Simulation summary

Task: estimate the HSE result for oxygen vacancy in amorphous In–Ga–Zn–O (In:Ga:Zn = 2:1:2) (161-atom supercell, sample 4) (remark: a learned potential made the glass; not checked against measurements; the RPA puts such levels lower in energy; corrected for the glass's own relaxation).
Answer: (+2/0) charge transition level below the conduction band minimum, between the most stable site of each charge state -0.25 eV

Q: What does HSE06 (relaxed in HSE06) give for the N_O defect in amorphous InGaZnO4 (parent site O, CN = 4: Ga (1.92 Å), Zn (1.94, 1.99, 2.06 Å)) (remark: a learned potential made the glass; not checked against measurements, and a related check on crystals missed; the RPA puts such levels lower in energy; one site in one model)?
A: The (+/-) CTL below the CBM is 1.22 eV.

Q: What does HISS give for oxygen vacancy in amorphous In–Ga–Zn–O (In:Ga:Zn = 2:1:1) (171-atom supercell, sample 4) (remark: a learned potential made the glass; not checked against measurements; corrected for the glass's own relaxation)?
A: The (+2/0) charge transition level below the conduction band minimum, between the most stable site of each charge state is -0.10 eV.

Q: What does HISS give for a single F-for-O substitution in an amorphous oxide with cation composition In:Ga:Zn = 2:3:1 (site average) (remark: a learned potential made the glass; not checked against measurements; some of its traps are shallow in r2SCAN, and may ionise in a larger cell)?
A: The (+/-) CTL below the CBM is -0.39 eV.

Q: What does HSE give for a single N-for-O substitution in an amorphous oxide with cation composition In:Ga:Zn = 3:1:1 (oxygen site, original nearest neighbors: Zn 1.91 Å, In 2.02 Å, In 2.03 Å) (remark: a learned potential made the glass; not checked against measurements, and a related check on crystals missed; the RPA puts such levels lower in energy; one site in one model)?
A: The (+/-) CTL below the CBM is 0.47 eV.

Task: estimate the DD-PBE0 result for interstitial O in amorphous In-Ga-Zn oxide (In:Ga:Zn = 1:3:2) (at a site where it rests at charge 0 as a peroxide ion, with O bonded to Ga at 1.87 Å, Zn at 2.03 Å, and O bonded to Zn at 2.13 Å, In at 2.20 Å) (remark: a learned potential made the glass; not checked against measurements, and a related check on crystals missed; a single hole may be bound too weakly; one site in one model; includes a lasting rearrangement of the glass).
Answer: (0/-) CTL below the CBM 1.13 eV and (0/-) CTL above the VBM 2.82 eV

Q: What does HISS give for the N dopant at the O site of amorphous In-Ga-O with cation ratio In:Ga = 1:1 (at an O site originally bonded to Ga at 1.82 Å, In at 2.03 Å, Ga at 2.11 Å) (remark: a learned potential made the glass; not checked against measurements, and a related check on crystals missed; one site in one model; includes a lasting rearrangement of the glass)?
A: The (+/-) CTL below the CBM is 1.17 eV and the (+/-) CTL above the VBM is 2.55 eV.

Q: What does HSE give for interstitial O in a non-crystalline In-Ga-Zn mixed oxide (In:Ga:Zn = 5:1:6 by moles of metal) (at a site where it rests at charge 0 as a peroxide ion, with O bonded to In at 2.17 Å, Zn at 2.21 Å, In at 2.55 Å, and O bonded to In at 2.13 Å, In at 2.38 Å, In at 2.41 Å) (remark: a learned potential made the glass; not checked against measurements, and a related check on crystals missed; a single hole may be bound too weakly; one site in one model)?
A: The (0/-) CTL below the CBM is 0.10 eV, the (-/2-) CTL below the CBM is 0.90 eV, the (0/-) CTL above the VBM is 1.97 eV and the (-/2-) CTL above the VBM is 1.18 eV.

Task: estimate the HSE result for a single N-for-O substitution in an amorphous oxide with cation composition In:Ga:Zn = 1:2:1 (at an O site with original bond lengths of 1.93, 1.94 and 2.01 Å (Zn–O) and 2.02 Å (Ga–O)) (remark: a learned potential made the glass; not checked against measurements, and a related check on crystals missed; the RPA puts such levels lower in energy; one site in one model).
Answer: (+/-) CTL below the CBM 0.89 eV

Q: What does HSE give for interstitial O in amorphous Ga-Zn oxide (Ga:Zn = 1:2) (at a site where it rests at charge 0 as a peroxide ion, with O bonded to Ga at 1.89 Å, Zn at 2.03 Å, and O bonded to Zn at 2.05 Å, Zn at 2.23 Å, Zn at 2.24 Å) (remark: a learned potential made the glass; not checked against measurements, and a related check on crystals missed; a single hole may be bound too weakly; one site in one model)?
A: The (0/-) CTL below the CBM is 1.24 eV, the (-/2-) CTL below the CBM is 1.51 eV, the (0/-) CTL above the VBM is 1.52 eV and the (-/2-) CTL above the VBM is 1.25 eV.

Task: estimate the HSE result for the F dopant at the O site of amorphous In-Zn-O with cation ratio In:Zn = 1:2 (at the oxygen site whose three bonds to zinc measured 1.86, 1.90 and 1.90 Å before defect formation) (remark: a learned potential made the glass; not checked against measurements; one site in one model).
Answer: (+/-) CTL below the CBM -1.19 eV

Q: What does HSE06 (relaxed in HSE06) give for N on O's site in amorphous In-Ga-Zn oxide (In:Ga:Zn = 1:4:1) (at an O site originally bonded to Ga at 1.82 Å, Zn at 1.96 Å, In at 2.08 Å) (remark: a learned potential made the glass; not checked against measurements, and a related check on crystals missed; one site in one model)?
A: The (+/0) CTL below the CBM is 1.51 eV, the (0/-) CTL below the CBM is 0.55 eV, the (+/-) CTL above the VBM is 1.78 eV, the (+/0) CTL above the VBM is 1.30 eV and the (0/-) CTL above the VBM is 2.26 eV.